Relaxed structures from a DFT study of interstitial O near the interface of amorphous Hf0.5Zr0.5O2 on amorphous SiO2

They can include metastable forms and reference structures, such as a clean host or a free molecule. Learned potentials proposed many of the starting structures, and made any amorphous part.

A periodic cell (Hf40O301Si70Zr40, charge -1, net moment 1 μB), relaxed in HSE06:
451
Lattice="11 11 0 -11 11 0 0 0 24.4819" pbc="T T T"
Hf -2.966 7.348 0.145
O -3.968 14.715 0.088
O 7.05 14.697 0.075
Zr -7.625 10.806 0.231
Si -2.999 13.413 0.217
Si 8.003 13.378 0.187
Hf -2.968 18.374 0.195
Zr 3.257 10.772 0.261
O 0.736 8.688 0.429
O 1.235 3.281 0.569
O 1.188 14.297 0.571
O 0.8 19.822 0.588
Hf -6.666 7.619 0.923
Hf 4.323 7.636 0.912
O 7.027 12.265 0.92
O -3.941 12.294 0.966
O -1.689 2.803 1.078
O -1.689 13.839 1.108
Zr -0.367 4.634 1.17
O -4.744 8.002 1.201
Zr -0.391 15.687 1.184
O 6.237 8.017 1.263
Hf -0.222 10.275 1.256
O -9.28 11.301 1.301
O 1.555 11.269 1.304
O -1.938 8.745 1.368
Hf -0.125 21.495 1.441
O -2.287 5.863 1.514
Zr -3.694 10.124 1.478
Zr 7.288 10.104 1.524
O -2.292 16.863 1.539
O -1.988 19.727 1.462
O -7.462 9.327 1.895
O 3.384 9.277 1.908
O -6.936 11.939 1.886
O 3.953 11.888 1.896
O -1.904 11.177 1.987
O 9.025 11.168 2.038
Zr -8.709 13.145 2.096
Zr 2.219 13.135 2.104
O 0.641 5.894 2.318
O 0.664 16.924 2.319
O 3.461 6.729 2.487
O 4.219 14.365 2.514
O 3.455 17.72 2.496
O -6.785 14.421 2.56
Hf 5.677 12.95 2.694
Hf -5.298 12.991 2.772
O 0.177 1.403 2.883
O 0.234 9.078 2.937
O 5.846 10.813 2.924
O -5.061 10.849 2.958
O 0.244 12.626 3.04
O 7.397 13.996 2.979
O -3.578 14.058 3.042
O 0.239 20.164 3.021
Hf -1.707 12.933 3.124
Hf -1.73 1.914 3.154
O -1.172 4.117 3.235
Hf -3.095 4.969 3.215
Hf 1.696 7.635 3.292
O -3.417 9.112 3.262
O -1.146 15.178 3.258
Hf -3.07 16.027 3.284
Hf 1.677 18.661 3.278
O 1.527 3.477 3.425
Zr -1.625 8.246 3.415
O 7.572 9.196 3.393
O 1.691 14.592 3.447
Zr -7.194 10.5 3.527
Zr 3.713 10.473 3.538
Zr -1.621 19.351 3.483
Zr 4.058 5.124 3.716
O -5.014 5.451 3.652
Zr 3.99 16.041 3.698
O -4.98 16.579 3.675
O -8.419 12.045 3.935
O 2.577 12.05 3.976
O -2.599 6.615 4.33
Zr 0.379 5.016 4.384
O -2.74 11.616 4.376
Zr 0.426 16.038 4.383
O -2.593 17.72 4.4
O -0.023 7.133 4.483
O -8.198 8.795 4.471
O 2.769 8.783 4.531
O 8.255 11.647 4.454
O -0.015 18.155 4.473
O 2.23 6.002 4.608
O 5.424 12.665 4.645
O -5.693 12.73 4.675
O 2.238 17.031 4.656
Zr -4.19 10.044 4.882
Zr 6.697 10.206 4.896
Hf 1.172 2.037 5.02
Hf 1.15 13.047 5.029
O -0.966 2.369 5.25
O -6.172 10.098 5.173
O 4.695 10.204 5.242
O -1.752 9.063 5.31
O -0.99 13.417 5.251
O 3.903 3.942 5.356
O 3.883 14.853 5.354
O -1.612 20.121 5.426
O -3.311 4.378 5.469
O -4.739 8.099 5.471
O -3.353 15.491 5.477
O 4.528 6.344 5.646
O 6.206 8.246 5.553
O -10.668 11.206 5.558
O 4.536 17.228 5.634
O 0.297 11.239 5.66
O 1.299 3.942 5.84
Zr -4.404 6.154 5.759
Zr -4.421 17.31 5.788
O 1.297 14.914 5.881
O -0.824 5.308 6.089
Hf -6.762 8.315 6.123
Zr -1.776 11.472 6.14
O -0.786 16.334 6.072
Hf 4.169 8.419 6.23
Zr 9.287 11.391 6.194
Zr -1.128 7.327 6.286
Zr -1.113 18.331 6.308
Hf 4.503 13.173 6.355
Hf -6.562 13.274 6.417
Hf 2.784 5.2 6.644
O -8.578 12.69 6.641
Zr -1.949 14.711 6.636
Zr -1.913 3.617 6.687
O -3.632 10.698 6.73
O 7.413 10.658 6.723
O 2.453 12.651 6.678
Hf 2.822 16.158 6.658
Zr -9.911 10.111 7.004
O -2.902 6.792 7.106
O -8.022 9.613 7.084
O 0.482 8.155 7.172
Zr 0.901 10.186 7.207
O -2.637 12.925 7.217
O -2.873 17.799 7.169
O 0.538 19.115 7.211
O 2.816 9.702 7.351
O 8.521 12.804 7.433
O 3.193 7.06 7.51
O -6.099 11.578 7.494
O 5.935 13.899 7.549
O 3.248 17.996 7.545
O 4.916 11.55 7.579
O -5.093 13.927 7.674
O -1.08 10.479 7.807
O -5.85 8.782 7.884
O 10.276 10.585 7.873
O 3.439 3.763 7.979
O 1.255 5.63 8.008
O 5.108 8.811 7.993
O 3.501 14.719 8.014
O 0.113 3.08 8.08
O -5.06 5.746 8.118
O 1.286 16.531 8.053
O 0.1 14.033 8.185
O -5.104 16.844 8.204
Zr -4.247 12.015 8.295
Zr 6.781 11.845 8.365
O -2.139 4.32 8.58
O -9.174 11.071 8.613
Zr 1.92 13.292 8.582
O -2.135 15.303 8.57
Zr 1.843 2.146 8.692
Hf 1.69 7.503 8.819
O 1.116 11.43 8.777
Hf 1.681 18.428 8.847
Hf -7.14 10.441 8.851
Hf -3.134 6.128 9.031
Hf 3.928 10.395 9.04
Hf -3.157 17.102 9.104
Zr -0.083 4.723 9.249
Hf 5.326 14.98 9.233
O -1.145 6.609 9.268
Hf -6.056 7.455 9.323
Hf -5.869 15.054 9.331
Zr -0.101 15.658 9.345
O -1.126 17.527 9.377
Hf 4.962 7.458 9.459
O 8.198 10.696 9.462
O -7.4 12.516 9.55
O -7.805 8.549 9.621
O -4.931 10.536 9.641
O 3.45 12.368 9.634
O 3.196 8.532 9.72
O 0.46 9.003 9.673
O -2.525 12.164 9.692
O -4.034 7.711 9.793
O 5.783 10.615 9.813
Zr -0.803 10.876 9.811
O 0.431 19.865 9.807
O 7.02 7.741 9.868
Zr 10.179 10.619 9.889
O 6.575 13.31 9.899
O 3.884 5.83 10.026
O 3.964 16.786 9.971
O -4.929 13.283 10.142
O 0.496 1.229 10.238
O 1.485 3.67 10.319
O -4.077 15.679 10.271
O -4.061 4.809 10.352
O 1.142 6.355 10.519
O 1.473 14.584 10.483
O 1.218 17.239 10.518
Hf -2.967 13.946 10.622
O -1.898 9.356 10.704
Hf -2.904 3.197 10.893
Zr 7.236 9.589 10.933
O -1.479 1.492 10.983
O -1.037 4.028 11.023
Zr -0.551 7.744 10.962
Zr -3.934 9.459 10.998
O 4.179 14.556 11.003
O -1.117 14.793 10.991
O -6.932 14.698 11.15
Zr -0.511 18.565 11.131
O -0.089 12.056 11.153
O -1.676 20.258 11.202
O -5.879 8.387 11.286
O -7.146 10.644 11.296
O 5.133 8.415 11.354
O 3.659 10.585 11.444
Hf 2.798 16.072 11.373
Hf 2.639 5.109 11.495
Hf -6.719 12.708 11.476
Hf 3.95 12.622 11.619
Hf 0.265 2.606 11.763
O -2.087 17.543 11.946
O -2.028 6.716 11.951
Hf 0.229 13.741 12.106
Si -6.832 9.347 12.197
O 7.341 11.056 12.232
Si 4.176 9.318 12.303
O -3.615 10.915 12.256
O -8.605 12.872 12.333
O -3 13.437 12.495
O 2.276 12.988 12.617
O 0.382 7.947 12.66
O 7.653 13.659 12.689
O 0.513 18.372 12.779
O 0.99 4.233 13.003
O -3.746 8.247 13.044
O 7.282 8.235 13.014
O -8.075 8.683 13.001
O -5.457 12.636 12.985
O 5.329 12.57 12.974
O 3.51 16.884 13.033
O 3.405 5.926 13.135
Si -3.902 12.238 13.126
O 2.989 8.65 13.192
Si 6.908 12.288 13.165
O 0.796 15.326 13.339
Si -2.608 7.108 13.381
O -5.812 9.769 13.425
Si -2.65 18.031 13.355
O 0.223 1.711 13.55
O 5.222 9.791 13.485
Si -9.221 12.373 13.769
O 0.167 12.818 13.924
O -9.044 10.811 13.966
O 1.824 10.774 13.992
Si 1.68 12.352 14.047
O -3.283 5.905 14.22
Si 0.066 7.6 14.193
Si -4.852 8.721 14.182
Si 6.179 8.682 14.152
O -3.362 16.866 14.222
O -1.404 4.156 14.291
Si 0.062 18.45 14.311
O -1.533 18.748 14.297
Si 0.196 4.53 14.415
O 5.351 7.334 14.421
O -1.533 7.82 14.372
Si -8.714 9.312 14.366
Si 4.323 17.079 14.405
Si 4.282 6.102 14.47
O -5.657 7.358 14.472
Si 2.285 9.332 14.489
O 0.41 6.104 14.637
O 5.082 15.663 14.642
O 7.312 11.945 14.697
O -3.473 11.96 14.662
O -1.492 15.169 14.746
O -6.047 15.643 14.729
Si 0.107 15.545 14.794
O -8.402 13.133 14.918
O 0.948 19.635 14.945
O 0.999 8.564 15.077
Si -2.606 4.79 15.188
O 2.664 12.933 15.166
O 0.309 17.11 15.153
O -3.974 9.442 15.342
O 7.031 9.365 15.345
Si -2.793 15.885 15.385
O -7.643 9.284 15.574
O 3.321 9.466 15.717
O 0.614 3.841 15.816
O -3.79 3.859 15.813
Si 7.537 10.844 15.834
Si -3.285 10.872 15.815
O 3.446 17.305 15.772
O 3.535 6.441 15.892
O -3.944 14.872 15.938
Si 5.597 14.965 16.007
O 0.645 14.782 16.109
Si -5.566 14.883 16.08
O -1.733 10.881 16.326
O -6.218 13.405 16.278
O 4.94 13.512 16.279
O 9.06 10.901 16.401
Si -7.773 12.962 16.394
O -1.859 5.447 16.465
Si 3.451 12.973 16.568
O -2.303 16.8 16.628
O 0.145 1.448 16.896
O -8.082 11.475 16.912
Si -7.673 9.935 17.049
Si 0.762 2.945 17.142
O 6.627 11.195 17.121
O 0.415 12.311 17.068
Si 3.382 9.948 17.246
O -4.072 11.301 17.152
Si 4.129 17.213 17.244
Si 4.287 6.235 17.322
O 3.407 11.543 17.284
O 5.048 15.868 17.255
O 2.358 2.883 17.407
Si 0.96 13.84 17.361
O -6.166 15.705 17.356
O 5.661 7.076 17.508
O -5.836 7.413 17.579
Si -0.948 11.571 17.575
Si 9.883 11.675 17.562
O 2.566 13.901 17.555
O -6.225 9.976 17.666
O 4.763 9.506 17.914
Si -2.165 5.734 18.017
O -8.59 9.045 18.032
O -3.508 6.561 18.112
O 2.288 9.207 18.173
Si -4.831 10.413 18.24
Si -2.081 16.758 18.215
Si 6.131 10.236 18.299
O 9.011 12.828 18.323
O -1.78 12.723 18.381
O 3.002 17.429 18.388
O 0.023 3.498 18.485
O 3.268 6.701 18.479
O -0.964 6.585 18.644
Si -4.63 7.531 18.649
O -4.057 9.042 18.625
O 7.11 8.985 18.607
O -0.718 17.51 18.634
O -0.653 10.447 18.702
O 10.325 10.655 18.743
O -2.16 15.244 18.73
O -2.412 4.367 18.834
Si 6.528 7.48 18.809
O 0.276 14.303 18.754
O -3.242 17.504 19.002
Si -1.433 3.13 19.121
Si 2.611 18.848 19.109
Si 2.557 7.973 19.203
Si -1.255 14.022 19.204
O 5.94 11.13 19.614
O -5.027 11.286 19.564
O 1.16 7.482 19.751
O 1.249 18.635 19.886
Si -0.379 7.192 20.006
Si -0.29 18.243 20.008
O -5.056 7.086 20.154
O 5.715 7.302 20.182
O -7.299 8.32 20.227
Si -1.12 10.171 20.227
Si 9.875 10.223 20.244
O -1.093 19.616 20.319
O -1.111 8.575 20.436
O 3.44 8.477 20.481
O -2.599 10.737 20.525
O 8.381 10.724 20.582
O -1.42 2.879 20.733
Si 6.964 11.447 20.805
Si -3.999 11.489 20.773
O -1.369 13.865 20.819
O 7.138 13.037 20.909
O -3.818 13.07 20.944
O -0.547 6.121 21.215
Si -6.25 7.515 21.168
O -0.105 10.935 21.238
O -0.504 17.215 21.247
Si 4.588 7.638 21.267
O 10.857 10.918 21.335
Si -2.711 2.827 21.721
O 3.879 6.302 21.83
Si -2.68 13.852 21.77
O 3.955 17.248 21.78
O -3.266 4.294 22.081
O -4.693 10.913 22.097
O -3.228 15.324 22.119
O 6.276 10.938 22.163
O -5.6 8.459 22.337
O 5.336 8.491 22.442
O 1.033 7.506 22.644
O 1.011 1.898 22.705
Si 0.421 11.349 22.702
O 0.99 12.883 22.705
Si -0.33 6.569 22.762
Si -10.572 11.369 22.773
O 5.172 15.212 22.829
O -5.81 15.266 22.797
Si -0.346 17.645 22.804
O 1.017 18.574 22.779
O 2.592 4.138 22.899
O 2.578 15.123 22.901
Si 3.862 5.174 23.002
O 1.711 10.29 23.013
Si 3.86 16.152 22.989
Si -4.855 9.688 23.1
O -9.27 10.323 23.064
O 8.519 13.055 23.144
Si 6.089 9.724 23.176
O -2.469 13.075 23.19
Si -4.33 4.618 23.265
O -1.574 7.421 23.264
Si -4.321 15.653 23.279
O -1.599 18.494 23.29
Si 1.988 2.822 23.63
Si 1.582 8.681 23.572
Si 1.948 13.82 23.642
O -4.215 6.15 23.66
O -4.212 17.177 23.698
Si 1.587 19.747 23.695
O -0.186 5.351 23.829
O -0.228 16.404 23.848
O -3.48 9.313 23.866
O 7.47 9.345 23.933
O -0.578 11.031 23.897
O 3.15 8.63 23.971
O -7.818 8.66 23.999
O 10.484 11.115 24.029
O -7.865 12.83 24.206
O 3.061 12.81 24.253
O 3.923 5.954 24.406
O -5.689 10.258 24.385
O 5.214 10.253 24.445
O 3.904 16.965 24.373

A periodic cell (Hf40O301Si70Zr40, charge -2), relaxed in HSE06:
451
Lattice="11 11 0 -11 11 0 0 0 24.4819" pbc="T T T"
Hf -2.964 7.342 0.146
O -3.967 14.713 0.083
O 7.045 14.686 0.066
Zr -7.612 10.808 0.223
Si -2.997 13.411 0.214
Si 7.998 13.366 0.183
Hf -2.968 18.361 0.211
Zr 3.254 10.768 0.259
O 0.733 8.684 0.418
O 1.238 3.269 0.568
O 1.195 14.289 0.568
O 0.813 19.817 0.609
Hf -6.663 7.616 0.92
Hf 4.323 7.636 0.91
O 7.022 12.253 0.913
O -3.937 12.292 0.958
O -1.694 2.792 1.069
O -1.685 13.835 1.104
Zr -0.375 4.624 1.163
O -4.739 7.999 1.194
Hf -0.223 10.271 1.249
Zr -0.392 15.679 1.187
O 6.238 8.004 1.274
O -9.265 11.291 1.286
O 1.55 11.271 1.29
O -1.935 8.743 1.362
O -2.285 5.853 1.503
Zr -3.692 10.126 1.475
Zr 7.285 10.094 1.536
O -2.293 16.844 1.54
O -1.998 19.709 1.48
Hf -0.12 21.509 1.459
O -7.432 9.333 1.879
O 3.375 9.273 1.903
O -6.934 11.945 1.882
O 3.949 11.881 1.893
O -1.901 11.177 1.981
O 9.013 11.155 2.045
Zr -8.719 13.131 2.104
Zr 2.219 13.131 2.11
O 0.646 5.877 2.301
O 0.665 16.917 2.316
O 3.469 6.729 2.483
O 4.214 14.355 2.516
O 3.45 17.715 2.483
O -6.788 14.426 2.56
Hf 5.675 12.945 2.704
O 0.165 1.369 2.828
Hf -5.303 12.997 2.778
O 0.239 9.079 2.925
O 5.842 10.811 2.928
O -5.054 10.855 2.954
O 0.247 12.62 3.041
O 7.397 13.986 2.97
O -3.575 14.058 3.043
O 0.236 20.171 3.031
Hf -1.704 12.931 3.127
Hf -1.727 1.906 3.156
O -1.174 4.108 3.223
Hf -3.1 4.964 3.215
Hf 1.7 7.63 3.283
O -3.412 9.117 3.256
O -1.14 15.171 3.26
Hf -3.064 16.024 3.302
Hf 1.669 18.656 3.269
O 1.509 3.446 3.434
Zr -1.62 8.248 3.413
O 7.57 9.202 3.414
O 1.691 14.587 3.449
Zr -7.187 10.497 3.522
Zr 3.711 10.464 3.54
Zr -1.62 19.365 3.505
O -5.019 5.449 3.631
Zr 4.068 5.126 3.722
Zr 3.991 16.041 3.699
O -4.969 16.582 3.683
O -8.432 12.028 3.928
O 2.577 12.043 3.974
O -2.596 6.617 4.316
Zr 0.385 5.007 4.369
O -8.179 8.782 4.437
O -2.731 11.616 4.372
Zr 0.431 16.035 4.387
O -2.585 17.725 4.412
O -0.017 7.131 4.465
O 2.768 8.778 4.522
O 8.259 11.65 4.465
O -0.014 18.153 4.472
O 2.236 5.995 4.589
O -5.703 12.735 4.673
O 5.427 12.663 4.656
O 2.239 17.031 4.652
Zr -4.185 10.042 4.882
Zr 6.694 10.216 4.915
Hf 1.154 13.043 5.037
Hf 1.195 2.031 5.057
O -0.945 2.358 5.231
O -6.166 10.09 5.162
O 4.691 10.197 5.241
O 3.892 3.937 5.342
O -1.741 9.062 5.303
O -0.981 13.417 5.255
O -3.314 4.38 5.438
O 3.885 14.85 5.35
O -4.731 8.091 5.454
O -3.34 15.494 5.485
O -1.598 20.126 5.454
O 6.21 8.246 5.56
O -10.661 11.197 5.562
O 4.54 17.219 5.623
O 4.539 6.335 5.659
O 0.306 11.233 5.667
O 1.294 3.949 5.843
Zr -4.396 6.154 5.772
Zr -4.415 17.315 5.806
O 1.301 14.913 5.881
O -0.823 5.309 6.052
Hf -6.76 8.301 6.105
Zr -1.768 11.469 6.139
O -0.78 16.33 6.074
Hf 4.168 8.412 6.235
Zr 9.294 11.39 6.214
Zr -1.123 7.319 6.279
Zr -1.112 18.322 6.32
Hf 4.504 13.182 6.371
Hf -6.56 13.288 6.434
O -8.559 12.704 6.647
Zr -1.906 3.615 6.653
Hf 2.775 5.193 6.65
O 7.422 10.649 6.738
O -3.617 10.696 6.72
O 2.456 12.657 6.681
Zr -1.938 14.713 6.654
Hf 2.829 16.154 6.666
O -8.028 9.572 7.048
Zr -9.917 10.104 7.021
O -2.895 6.799 7.099
O 0.479 8.143 7.174
Zr 0.898 10.169 7.216
O -2.624 12.924 7.216
O -2.868 17.8 7.184
O 0.527 19.114 7.218
O 2.821 9.72 7.337
O 8.5 12.819 7.408
O 3.147 7.07 7.473
O -6.071 11.571 7.463
O 4.919 11.55 7.573
O 5.941 13.897 7.57
O 3.267 17.985 7.551
O -5.071 13.933 7.671
O -1.084 10.474 7.809
O -5.838 8.781 7.862
O 10.315 10.693 7.925
O 3.482 3.793 7.969
O 1.248 5.615 8.015
O 5.098 8.786 7.995
O 3.501 14.713 8.012
O 1.29 16.545 8.049
O 0.116 3.038 8.092
O -5.05 5.749 8.098
O 0.102 14.052 8.19
O -5.092 16.861 8.227
Zr -4.236 12.027 8.294
Zr 6.778 11.867 8.374
O -2.108 4.357 8.491
O -9.091 11.043 8.562
Zr 1.918 13.293 8.588
O -2.132 15.316 8.585
Zr 1.837 2.094 8.769
Hf 1.686 7.482 8.831
Hf -7.114 10.429 8.815
O 1.107 11.433 8.771
Hf 1.691 18.45 8.85
Hf -3.123 6.105 9.034
Hf 3.927 10.392 9.031
Hf -3.15 17.123 9.135
Zr -0.102 4.698 9.24
O -1.141 6.609 9.272
Hf -6.04 7.446 9.3
Hf 5.346 14.976 9.265
Hf -5.861 15.067 9.326
Zr -0.088 15.682 9.354
O -1.113 17.552 9.373
Hf 4.963 7.466 9.497
O 8.195 10.757 9.476
O -7.339 12.52 9.52
O -7.779 8.545 9.612
O -4.901 10.535 9.626
O 3.439 12.358 9.638
O 3.193 8.535 9.71
O 0.464 8.997 9.667
O -2.502 12.175 9.685
O -4.025 7.704 9.782
O 5.778 10.587 9.794
Zr -0.802 10.879 9.811
O 0.454 19.898 9.799
O 7.027 7.769 9.886
O 6.525 13.284 9.946
O 3.866 5.843 10.025
Zr 10.187 10.777 9.958
O 3.996 16.776 9.979
O -4.891 13.296 10.129
O 0.723 1.159 10.299
O 1.462 3.664 10.311
O -4.034 4.77 10.31
O -4.066 15.698 10.292
O 1.141 6.35 10.534
O 1.476 14.595 10.489
O 1.236 17.257 10.51
Hf -2.95 13.961 10.61
O -1.892 9.356 10.699
Zr 7.256 9.629 10.929
Hf -2.91 3.078 10.996
O -1.087 4.046 11.001
Zr -0.552 7.738 10.96
Zr -3.927 9.45 10.987
O 9.43 12.546 11.009
O 4.171 14.552 11.023
O -1.106 14.822 10.998
O -0.084 12.068 11.148
O -6.923 14.701 11.122
Zr -0.504 18.635 11.105
O -1.649 20.34 11.222
O -5.865 8.38 11.279
O -7.119 10.644 11.275
O 5.118 8.403 11.386
Hf 2.804 16.082 11.369
Hf 2.608 5.072 11.497
O 3.661 10.58 11.459
Hf -6.701 12.706 11.464
Hf 3.93 12.617 11.631
Hf 0.188 2.535 11.675
O -2.094 17.595 11.913
O -2.031 6.721 11.954
Hf 0.218 13.747 12.112
Si -6.823 9.347 12.18
O -3.599 10.905 12.249
Si 4.168 9.315 12.326
O 7.238 11.073 12.252
O -8.527 12.902 12.35
O -2.954 13.426 12.481
O 2.25 12.964 12.621
O 0.366 7.963 12.667
O 7.524 13.686 12.796
O 0.509 18.385 12.757
O 0.967 4.197 12.966
O -3.747 8.243 13.047
O 7.279 8.256 13.026
O -8.069 8.687 12.984
O -5.422 12.65 12.966
O 3.507 16.893 13.035
O 3.38 5.91 13.133
Si -3.874 12.236 13.107
O 5.235 12.547 13.058
O 2.969 8.65 13.203
Si 6.821 12.284 13.225
O 0.808 15.327 13.346
Si -2.647 18.051 13.336
Si -2.613 7.102 13.384
O -5.811 9.77 13.418
O 0.235 1.679 13.493
O 5.194 9.778 13.528
Si -9.204 12.392 13.737
O 0.146 12.825 13.932
O -9 10.831 13.957
O 1.771 10.758 14.022
Si 1.653 12.338 14.054
O -3.292 5.896 14.216
Si 0.056 7.579 14.191
Si -4.854 8.723 14.178
Si 6.166 8.667 14.165
O -3.349 16.872 14.197
O -1.426 4.129 14.276
Si -8.704 9.327 14.347
Si 0.066 18.465 14.289
O -1.529 18.758 14.285
Si 0.18 4.496 14.374
O 5.348 7.309 14.411
O -1.541 7.804 14.386
Si 4.318 17.085 14.406
Si 4.266 6.089 14.458
O -5.661 7.362 14.479
Si 2.261 9.318 14.502
O 0.393 6.073 14.601
O -3.456 11.96 14.65
O 5.073 15.667 14.645
O 7.267 11.911 14.736
O -1.486 15.18 14.748
O -6.061 15.63 14.719
Si 0.113 15.56 14.793
O -8.432 13.148 14.926
O 0.95 19.656 14.918
O 0.993 8.524 15.095
O 0.315 17.128 15.139
Si -2.617 4.774 15.177
O 2.642 12.918 15.171
O -3.978 9.445 15.339
O 7.008 9.332 15.38
Si -2.794 15.897 15.37
O -7.644 9.278 15.568
O 3.299 9.461 15.729
O 0.589 3.822 15.791
O -3.803 3.855 15.82
Si -3.283 10.874 15.804
O 3.438 17.307 15.773
O 3.527 6.434 15.885
Si 7.515 10.812 15.864
O -3.948 14.883 15.922
Si 5.586 14.963 16.007
O 0.646 14.804 16.116
Si -5.572 14.879 16.068
O -1.733 10.878 16.325
O -6.229 13.403 16.276
O 4.927 13.51 16.275
O 9.044 10.875 16.416
Si -7.788 12.965 16.388
O -1.866 5.431 16.455
Si 3.441 12.966 16.565
O -2.314 16.812 16.62
O 0.128 1.435 16.892
O -8.087 11.474 16.907
Si -7.676 9.935 17.039
Si 0.743 2.937 17.122
O -4.072 11.306 17.14
O 0.408 12.32 17.059
O 6.618 11.177 17.157
Si 4.12 17.212 17.243
Si 4.281 6.231 17.312
Si 3.367 9.944 17.255
O 3.405 11.54 17.292
O -6.167 15.702 17.347
O 5.035 15.865 17.257
O 2.338 2.881 17.405
Si 0.957 13.847 17.357
O 5.656 7.071 17.505
O -5.846 7.413 17.577
Si -0.948 11.572 17.569
Si 9.87 11.665 17.564
O 2.562 13.898 17.554
O -6.227 9.978 17.656
O 4.744 9.493 17.929
Si -2.174 5.726 18.003
O -8.59 9.046 18.027
O -3.515 6.56 18.096
O 2.272 9.207 18.184
Si -4.832 10.414 18.226
Si -2.086 16.758 18.206
Si 6.11 10.219 18.328
O 8.993 12.821 18.316
O -1.781 12.718 18.382
O 2.993 17.429 18.388
O 0.003 3.495 18.464
O 3.264 6.7 18.47
O -0.976 6.579 18.637
Si -4.634 7.531 18.639
O -4.059 9.041 18.61
O 7.091 8.97 18.636
O -0.726 17.51 18.637
O -0.644 10.447 18.693
O -2.16 15.239 18.709
O -2.427 4.364 18.828
Si 6.516 7.461 18.815
O 10.316 10.656 18.753
O 0.275 14.302 18.754
O -3.25 17.491 19.002
Si -1.448 3.125 19.109
Si 2.606 18.851 19.106
Si 2.551 7.965 19.201
Si -1.257 14.022 19.198
O 5.914 11.109 19.645
O -5.023 11.286 19.552
O 1.157 7.46 19.744
O 1.241 18.643 19.882
Si -0.385 7.183 19.998
Si -0.296 18.243 20.01
O -5.056 7.089 20.145
O 5.697 7.267 20.182
O -7.303 8.319 20.224
Si -1.115 10.169 20.217
Si 9.864 10.221 20.252
O -1.104 19.613 20.322
O -1.106 8.573 20.425
O 3.434 8.467 20.481
O -2.595 10.733 20.509
O 8.368 10.718 20.586
O -1.43 2.872 20.721
Si 6.952 11.441 20.82
Si -3.995 11.484 20.762
O -1.373 13.874 20.813
O 7.128 13.031 20.907
O -3.815 13.065 20.938
O -0.556 6.115 21.208
Si -6.251 7.513 21.162
O -0.104 10.936 21.229
Si 4.58 7.627 21.268
O 10.844 10.912 21.345
O -0.503 17.217 21.25
Si -2.717 2.821 21.715
O 3.866 6.298 21.836
Si -2.683 13.853 21.767
O 3.955 17.243 21.77
O -3.267 4.289 22.075
O -4.687 10.903 22.082
O -3.237 15.324 22.112
O 6.278 10.94 22.188
O -5.597 8.455 22.33
O 5.34 8.488 22.429
O 1.029 7.499 22.635
O 1.003 1.891 22.707
Si 0.421 11.344 22.697
O 0.99 12.879 22.701
Si -0.334 6.561 22.756
Si -10.578 11.361 22.782
O 5.172 15.209 22.818
O -5.815 15.264 22.797
Si -0.348 17.641 22.811
O 1.013 18.573 22.791
O 2.587 4.133 22.898
O 2.579 15.117 22.895
Si 3.855 5.168 23.008
O 1.709 10.284 23.002
Si 3.86 16.149 22.981
Si -4.846 9.681 23.092
O -9.277 10.315 23.067
O 8.515 13.047 23.136
Si 6.091 9.712 23.185
O -2.466 13.078 23.184
Si -4.331 4.612 23.261
O -1.576 7.415 23.258
Si -4.326 15.652 23.279
O -1.603 18.484 23.3
Si 1.989 2.812 23.628
Si 1.58 8.675 23.563
Si 1.953 13.813 23.638
O -4.213 6.143 23.656
O -4.217 17.176 23.699
Si 1.588 19.744 23.708
O -0.188 5.34 23.817
O -0.228 16.394 23.847
O -3.472 9.307 23.856
O 7.469 9.331 23.94
O -0.581 11.025 23.887
O 3.148 8.622 23.961
O -7.814 8.657 23.993
O 10.48 11.107 24.039
O -7.854 12.82 24.178
O 3.07 12.799 24.234
O 3.92 5.95 24.409
O -5.676 10.259 24.374
O 3.905 16.963 24.362
O 5.208 10.225 24.455
